Simulation summary

r2SCAN+rVV10 run on H-covered Si(111) with one adatom bound to each topmost Si, etch step (*Si)GeH2(OH) + HF(g) + H2O(g) → *SiH + GeH2F(OH)(g) + H2O(g) (HF breaking the last Ge-Si back bond, with H2O as the proton's relay), computational cell spanning 1.15 nm² in the surface plane (remark: this method missed its lab check on barriers; a higher saddle may lie on the way; a lower path may exist; the reference surface relaxed to a lower form; the saddle covers only part of the step) finished: forward barrier from the adsorbed state = 1.90 eV, transition state energy ETS referenced to the free reactants = 0.88 eV, reverse barrier height measured from the adsorbed product state = 1.61 eV
optB88-vdW on rev-vdW-DF2 geometries run on clean α-Al2O3(1-102) surface, ordered monolayer of the carboxylic acid C5H10O2 (R-COOH → RCOO* + H*, R = butyl, H* on a surface anion), grafting density 4.11 molecules/nm², 1 per simulation cell (remark: this kind of calculation missed its lab check; such changes were mostly too negative) finished: work function change upon coating (vacuum level shift, no band bending) = -1.47 eV
dielectric-dependent r2SCAN hybrid on r2SCAN geometries run on cubic gallium phosphide (F-43m, #216), interstitial H at the Ga-core 90° Lomer dislocation, Burgers vector 1/2⟨110⟩, line along ⟨110⟩, glide plane (001), core structure: 5/7 ring, one defect per 15.4 Å of line (remark: the same calculation in r2SCAN missed its lab check in Si; includes the potential of a charged line, which depends on the cell; the crystal between the cell's cores is strongly sheared) finished: binding energy to the dislocation in charge state +1 (positive = attractive) = 1.74 eV
RPBE ΔSCF on r2SCAN+rVV10 geometries run on clean Al(111) surface, surface Al atom (bonded to 10 Al, and to Zn of the adsorbate; 2.3 Å below the adsorbate-free surface's top heavy atom) beside the adsorbed product of the step ZnEt* → Zn* + Et* (earlier: ZnEt2 dissociates at its bond to Et), coverage = 0.91/nm2 (remark: its lab check passed, but had no case like this; the product may have lower forms) finished: Al 2p3/2 BE (vs. EF, one-point calibration to experiment) = 72.63 eV, ΔEB(Al 2p3/2) relative to the substrate line = -0.02 eV
r²SCAN run on amorphous In-Ga-Zn-O (In:Ga:Zn = 3:2:1), O atom (bonded to 1 Ga and 2 Zn at 1.84 to 1.92 Å), undefected host, quenched structure no. 4 (remark: such values missed their lab check; a learned potential made the glass) finished: C_Q(¹⁷O) = 5.30 MHz, asymmetry ηQ of the quadrupole coupling tensor = 0.34
harmonic transition-state theory on r2SCAN+rVV10//rev-vdW-DF2 run on reaction Sc(acac)3* + H* → Sc(acac)2* + Hacac* on Al/Sc-terminated Al3Sc(111) precovered with 6.9 H per nm², 2.03 nm² cell, Hacac: acetylacetone (enol), acac: acetylacetonate (remark: the same calculation in rev-vdW-DF2 missed its lab check on clean surfaces' barriers; the saddle has no imaginary mode on a rigid slab; the layer rearranges into a higher form than its reference, and a lower one may exist; the search may have missed a lower arrangement of the layer; the barrier may be too low, as DFT didn't follow the whole path; DFT didn't follow the whole path; may be too fast, as any rise to the separated fragments isn't counted) finished: common logarithm of the rate constant of the forward reaction in s⁻¹ per site, at 200 °C and unit coverages = -13.1, common logarithm of the rate constant of the forward reaction in s⁻¹ per site, at 300 °C and unit coverages = -8.5, common logarithm of the rate constant of the forward reaction in s⁻¹ per site, at 400 °C and unit coverages = -5.4
ωB97M-V without VV10//ωB97X-D3(BJ) run on gaseous CoCp(CO)(py), name: carbonyl(cyclopentadienyl)(pyridine)cobalt (remark: a ground state's spin is unsure) finished: electric dipole moment = 6.45 D
RPBE on r2SCAN geometries run on cubic rhodium aluminide (Pm-3m, #221), vacancy-mediated migration of lithium, substitutional on the Al site, paired with V_Al (remark: the same calculation in r2SCAN missed its lab check; may not be converged with the cell's size) finished: diffusion activation energy at constant vacancy concentration = 2.20 eV
r²SCAN run on Ga vacancy near the GaN(0001)/Al2SiO5 interface, 6.1 Å inside GaN from interface 1 (GaN Ga face (0001) against Al2SiO5), bonded to 4 N, EF at the top of the GaN valence band, μ_Ga = μ(α-Ga) (remark: one site in one model; not checked against measurements) finished: ΔEf, charge state 0 = 7.45 eV, ΔEf, charge state -1 = 8.30 eV, ΔEf, charge state -2 = 9.56 eV, ΔEf, charge state -3 = 11.24 eV
RPBE run on Ru (P63/mmc), in tension along [2-1-13], other stresses relaxed (remark: past the first instability in r2SCAN) finished: tensile Cauchy stress σ at a strain of 7.5% = 25.4 GPa, tensile Cauchy stress σ at a strain of 8.8% = 27.1 GPa, tensile Cauchy stress σ at a strain of 10% = 28.3 GPa, tensile Cauchy stress σ at a strain of 11.1% = 28.5 GPa, tensile Cauchy stress σ at a strain of 12.5% = 28.1 GPa, tensile Cauchy stress σ at a strain of 15% = 22.9 GPa
transition-state theory on r2SCAN+rVV10 run on single Hf adatom at a close-packed step on the Ir(100) surface (remark: this method missed its lab check on barriers) finished: terrace hopping rate per path at 25 °C = 2.8e-09 s⁻¹, terrace hopping rate per path at 100 °C = 4.4e-05 s⁻¹, terrace hopping rate per path at 250 °C = 2.7 s⁻¹, terrace hopping rate per path at 400 °C = 1200 s⁻¹
ωB97M-V/SMD//B3LYP-D4 run on intermediate in the aqueous cleavage of the Si-C bond of Si(OH)3-CH2F (a cluster model of a low-k film, as made or after a plasma) by F⁻, 3 further explicit waters, etchant at 1 mol/L, associative path; at this point: adduct finished: Si-C Wiberg bond order (bond to the leaving group) = 0.71, IAO partial charge of the central Si = 1.81 e, charge of the departing C atom in the intrinsic atomic orbital basis = -0.38 e, Wiberg bond index (WBI) for the new Si-F bond = 0.43